## Y-doped, O-deficient tetragonal ZrO2 (P42/nmc) with Y on 6.25% of cation sites and compensating vacancies on 1.56% of O sites, clamped to the polar phase's (111) plane at -2% biaxial strain, in its own lowest orientation, one quasi-random Zr30Y2O63 cell
r2SCAN results
remark: the same calculation in r2SCAN+rVV10 missed its lab check
ΔE vs. polar Pca21 film: -12.7 meV per formula unit

## polar orthorhombic (Pca21) HfO2 with Ce on 6.25% of the cation sites, clamped to the polar phase's (001) plane at -2% biaxial strain, in its own lowest orientation, one quasi-random Hf30Ce2O64 cell
LDA results
remark: not checked against measurements
ΔE vs. polar Pca21 film: -24.7 meV per formula unit

## tetragonal (P42/nmc) HfO2, clamped to the polar phase's (001) plane at -2% biaxial strain, in its own lowest orientation
HSE06 on r2SCAN+rVV10 geometries results
remark: the same calculation in r2SCAN+rVV10 missed its lab check
ΔE vs. polar Pca21 film: 61.9 meV per formula unit

## antipolar orthorhombic (Pbca) HfO2 with Ba on 3.12% of the cation sites and compensating vacancies on 1.56% of the O sites, clamped to the polar phase's (111) plane at 0% biaxial strain, in its own lowest orientation, one quasi-random Hf31BaO63 cell
r2SCAN results
remark: not checked against measurements
ΔE vs. polar Pca21 film: -16.6 meV per formula unit

## vacancy-compensated Mg-doped ZrO2 in the antipolar Pbca structure, 3.12% Mg on cation sites, 1.56% V_O on O sites, clamped to the polar phase's (111) plane at 0% biaxial strain, in its own lowest orientation, one quasi-random Zr31MgO63 cell
r2SCAN results
remark: not checked against measurements
ΔE vs. polar Pca21 film: -5.5 meV per formula unit

## polar orthorhombic (Pca21) Hf0.5Zr0.5O2 with Ge on 6.25% of the cation sites, clamped to the polar phase's (001) plane at -1% biaxial strain, in its own lowest orientation, one quasi-random Hf15Zr15Ge2O64 cell
r2SCAN+rVV10 results
remark: not checked against measurements
ΔE vs. polar Pca21 film: 0.0 meV per formula unit

## tetragonal (P42/nmc) Hf0.5Zr0.5O2 doped with 6.25 at.% Ce (cation basis), clamped to the polar phase's (001) plane at -2% biaxial strain, in its own lowest orientation, one quasi-random Hf15Zr15Ce2O64 cell
r2SCAN results
remark: the same calculation in r2SCAN+rVV10 missed its lab check
ΔE vs. polar Pca21 film: 38.5 meV per formula unit

## vacancy-compensated La-doped Hf0.5Zr0.5O2 in the antipolar Pbca structure, 6.25% La on cation sites, 1.56% V_O on O sites, clamped to the polar phase's (111) plane at -1% biaxial strain, in its own lowest orientation, one quasi-random Hf15Zr15La2O63 cell
LDA results
remark: not checked against measurements
ΔE vs. polar Pca21 film: -8.2 meV per formula unit

## polar orthorhombic (Pca21) ZrO2 with Ge on 6.25% of the cation sites, clamped to the polar phase's (111) plane at -2% biaxial strain, in its own lowest orientation, one quasi-random Zr30Ge2O64 cell
PBEsol results
remark: not checked against measurements
ΔE vs. polar Pca21 film: -0.6 meV per formula unit

## vacancy-compensated Ga-doped Hf0.5Zr0.5O2 in the antipolar Pbca structure, 6.25% Ga on cation sites, 1.56% V_O on O sites, clamped to the polar phase's (001) plane at +1% biaxial strain, in its own lowest orientation, one quasi-random Hf15Zr15Ga2O63 cell
r2SCAN+rVV10 results
remark: not checked against measurements
ΔE vs. polar Pca21 film: -4.6 meV per formula unit

## tetragonal (P42/nmc) ZrO2 with Ce on 6.25% of the cation sites, clamped to the polar phase's (111) plane at +3% biaxial strain, in its own lowest orientation, one quasi-random Zr30Ce2O64 cell
LDA results
remark: the same calculation in r2SCAN+rVV10 missed its lab check; the tetragonal cell is distorted, and is tetragonal only on average
ΔE vs. polar Pca21 film: -11.7 meV per formula unit

## Hf0.5Zr0.5O2 with the monoclinic P21/c crystal structure, clamped to the polar phase's (001) plane at +2% biaxial strain, in its own lowest orientation, one quasi-random Hf16Zr16O64 cell
PBEsol results
remark: not checked against measurements
ΔE vs. polar Pca21 film: -87.8 meV per formula unit

## Gd-substituted polar orthorhombic ZrO2 with Gd on 6.25% of cation sites and 1.56% of the O sites vacant to compensate it, clamped to the polar phase's (111) plane at +2% biaxial strain, in its own lowest orientation, one quasi-random Zr30Gd2O63 cell
LDA results
remark: not checked against measurements
ΔE vs. polar Pca21 film: 0.0 meV per formula unit

## monoclinic (P21/c) Hf0.5Zr0.5O2 with Gd on 6.25% of the cation sites and compensating vacancies on 1.56% of the O sites, clamped to the polar phase's (001) plane at 0% biaxial strain, in its own lowest orientation, one quasi-random Hf15Zr15Gd2O63 cell
PBEsol results
remark: not checked against measurements
ΔE vs. polar Pca21 film: -34.3 meV per formula unit

## Al-doped, O-deficient tetragonal Hf0.5Zr0.5O2 (P42/nmc) with Al on 6.25% of cation sites and compensating vacancies on 1.56% of O sites, clamped to the polar phase's (111) plane at +1% biaxial strain, in its own lowest orientation, one quasi-random Hf15Zr15Al2O63 cell
HSE06 on r2SCAN+rVV10 geometries results
remark: the same calculation in r2SCAN+rVV10 missed its lab check; the tetragonal cell is distorted, and is tetragonal only on average
ΔE vs. polar Pca21 film: 18.6 meV per formula unit

## antipolar orthorhombic (Pbca) ZrO2, clamped to the polar phase's (001) plane at +2% biaxial strain, in its own lowest orientation
r2SCAN+rVV10 results
remark: not checked against measurements
ΔE vs. polar Pca21 film: -19.5 meV per formula unit